[r2SCAN + spin-orbit coupling] C16H13ClN2O3 (space group Cc): spin splitting of the valence band = 0.00 meV, spin splitting ΔCB = 0.00 meV
[r2SCAN + spin-orbit coupling] scandium phosphate (space group Cmcm): spin splitting of the valence band = 0.00 meV, linear-in-k valence-band spin-splitting parameter = 0.00 eV Å, spin splitting ΔCB = 0.00 meV, conduction-band spin-splitting coefficient α = 0.00 eV Å
[r2SCAN + spin-orbit coupling] C10H22O2 (space group P21/c): spin splitting of the valence band = 0.00 meV, linear-in-k valence-band spin-splitting parameter = 0.00 eV Å, spin splitting ΔCB = 0.00 meV, conduction-band spin-splitting coefficient α = 0.00 eV Å
[r2SCAN + spin-orbit coupling] Cs3 Cu5 O4 (space group P21/c): spin splitting of the valence band = 0.00 meV, linear-in-k valence-band spin-splitting parameter = 0.00 eV Å, spin splitting ΔCB = 0.00 meV, conduction-band spin-splitting coefficient α = 0.00 eV Å
[r2SCAN + spin-orbit coupling] strontium tantalum oxynitride (space group Pmc21): spin splitting of the valence band = 0.00 meV, spin splitting ΔCB = 64 meV, conduction-band spin-splitting coefficient α = 0.66 eV Å
[r2SCAN + spin-orbit coupling] Rh1 S1 Sb1 (space group Pca21): spin splitting of the valence band = 58 meV, spin splitting ΔCB = 26 meV
[r2SCAN + spin-orbit coupling] Si6O7Cl10 (space group P21/m): spin splitting of the valence band = 0.00 meV, linear-in-k valence-band spin-splitting parameter = 0.00 eV Å, spin splitting ΔCB = 0.00 meV, conduction-band spin-splitting coefficient α = 0.00 eV Å
[r2SCAN + spin-orbit coupling] C8H8O3 (space group P-1): spin splitting of the valence band = 0.00 meV, linear-in-k valence-band spin-splitting parameter = 0.00 eV Å, spin splitting ΔCB = 0.00 meV, conduction-band spin-splitting coefficient α = 0.00 eV Å
[r2SCAN + spin-orbit coupling] Ag1 B9 Ba1 O15 (space group R3c): spin splitting of the valence band = 0.00 meV, spin splitting ΔCB = 0.00 meV
[r2SCAN + spin-orbit coupling] As2 Sn1 Te4 (space group R-3m): spin splitting of the valence band = 0.00 meV, linear-in-k valence-band spin-splitting parameter = 0.00 eV Å, spin splitting ΔCB = 0.00 meV, conduction-band spin-splitting coefficient α = 0.00 eV Å
[r2SCAN + spin-orbit coupling] Cu1 K3 Te2 (space group R-3c): spin splitting of the valence band = 0.00 meV, linear-in-k valence-band spin-splitting parameter = 0.00 eV Å, spin splitting ΔCB = 0.00 meV, conduction-band spin-splitting coefficient α = 0.00 eV Å
[r2SCAN + spin-orbit coupling] Au1 Bi1 O2 (space group R-3m): spin splitting of the valence band = 0.00 meV, linear-in-k valence-band spin-splitting parameter = 0.00 eV Å, spin splitting ΔCB = 0.00 meV, conduction-band spin-splitting coefficient α = 0.00 eV Å
[r2SCAN + spin-orbit coupling] Au1 Ir1 Se2 (space group R-3m): spin splitting of the valence band = 0.00 meV, linear-in-k valence-band spin-splitting parameter = 0.00 eV Å, spin splitting ΔCB = 0.00 meV, conduction-band spin-splitting coefficient α = 0.00 eV Å
[r2SCAN + spin-orbit coupling] Ac1 As2 La1 O8 (space group I-4m2): spin splitting of the valence band = 0.00 meV, spin splitting ΔCB = 0.00 meV
[r2SCAN + spin-orbit coupling] C18H16N2S2 (space group P21/c): spin splitting of the valence band = 0.00 meV, linear-in-k valence-band spin-splitting parameter = 0.00 eV Å, spin splitting ΔCB = 0.00 meV, conduction-band spin-splitting coefficient α = 0.00 eV Å
[r2SCAN + spin-orbit coupling] Bi1 Br6 Mg1 Tl1 (space group P-31c): spin splitting of the valence band = 0.00 meV, linear-in-k valence-band spin-splitting parameter = 0.00 eV Å, spin splitting ΔCB = 0.00 meV, conduction-band spin-splitting coefficient α = 0.00 eV Å
[r2SCAN + spin-orbit coupling] ordered In0.25Al0.75N (space group Cm): spin splitting of the valence band = 0.00 meV, spin splitting ΔCB = 0.00 meV
[r2SCAN + spin-orbit coupling] Ba1 Cl1 F6 P1 (space group R3m): spin splitting of the valence band = 0.00 meV, spin splitting ΔCB = 0.00 meV
[r2SCAN + spin-orbit coupling] magnesium metasilicate (space group Pna21): spin splitting of the valence band = 0.00 meV, spin splitting ΔCB = 0.00 meV
[r2SCAN + spin-orbit coupling] LaY3Sc4O12 (space group Pm): spin splitting of the valence band = 0.00 meV, spin splitting ΔCB = 0.00 meV
[r2SCAN + spin-orbit coupling] PtSe2Br2 (space group C2/m): spin splitting of the valence band = 0.00 meV, linear-in-k valence-band spin-splitting parameter = 0.00 eV Å, spin splitting ΔCB = 0.00 meV, conduction-band spin-splitting coefficient α = 0.00 eV Å
[r2SCAN + spin-orbit coupling] K2 S2 Se1 Th1 (space group C2/m): spin splitting of the valence band = 0.00 meV, linear-in-k valence-band spin-splitting parameter = 0.00 eV Å, spin splitting ΔCB = 0.00 meV, conduction-band spin-splitting coefficient α = 0.00 eV Å
[r2SCAN + spin-orbit coupling] Ba2PF (space group P3m1): spin splitting of the valence band = 0.00 meV, linear-in-k valence-band spin-splitting parameter = 0.11 eV Å, spin splitting ΔCB = 0.00 meV
[r2SCAN + spin-orbit coupling] In1 O9 Ta3 (space group Pnma): spin splitting of the valence band = 0.00 meV, linear-in-k valence-band spin-splitting parameter = 0.00 eV Å, spin splitting ΔCB = 0.00 meV, conduction-band spin-splitting coefficient α = 0.00 eV Å
[r2SCAN + spin-orbit coupling] F2 Sr2 Te1 (space group I4/mmm): spin splitting of the valence band = 0.00 meV, linear-in-k valence-band spin-splitting parameter = 0.00 eV Å, spin splitting ΔCB = 0.00 meV, conduction-band spin-splitting coefficient α = 0.00 eV Å
[r2SCAN + spin-orbit coupling] Au2 Ba1 Se2 (space group I41/amd): spin splitting of the valence band = 0.00 meV, linear-in-k valence-band spin-splitting parameter = 0.00 eV Å, spin splitting ΔCB = 0.00 meV, conduction-band spin-splitting coefficient α = 0.00 eV Å
[r2SCAN + spin-orbit coupling] Cu3 K3 S7 Th2 (space group Cmcm): spin splitting of the valence band = 0.00 meV, linear-in-k valence-band spin-splitting parameter = 0.00 eV Å, spin splitting ΔCB = 0.00 meV, conduction-band spin-splitting coefficient α = 0.00 eV Å
[r2SCAN + spin-orbit coupling] F7 Rb1 Sb2 (space group P21/c): spin splitting of the valence band = 0.00 meV, linear-in-k valence-band spin-splitting parameter = 0.00 eV Å, spin splitting ΔCB = 0.00 meV, conduction-band spin-splitting coefficient α = 0.00 eV Å
[r2SCAN + spin-orbit coupling] barium titanate (space group P-3m1): spin splitting of the valence band = 0.00 meV, linear-in-k valence-band spin-splitting parameter = 0.00 eV Å, spin splitting ΔCB = 0.00 meV, conduction-band spin-splitting coefficient α = 0.00 eV Å
[r2SCAN + spin-orbit coupling] elpasolite Cs2AgScBr6: spin splitting of the valence band = 0.00 meV, linear-in-k valence-band spin-splitting parameter = 0.00 eV Å, spin splitting ΔCB = 0.00 meV, conduction-band spin-splitting coefficient α = 0.00 eV Å
[r2SCAN + spin-orbit coupling] C15H12Br2O3 (space group P-1): spin splitting of the valence band = 0.00 meV, linear-in-k valence-band spin-splitting parameter = 0.00 eV Å, spin splitting ΔCB = 0.00 meV, conduction-band spin-splitting coefficient α = 0.00 eV Å
[r2SCAN + spin-orbit coupling] O1 Pa1 Rb1 S2 (space group P21/m): spin splitting of the valence band = 0.00 meV, linear-in-k valence-band spin-splitting parameter = 0.00 eV Å, spin splitting ΔCB = 0.00 meV, conduction-band spin-splitting coefficient α = 0.00 eV Å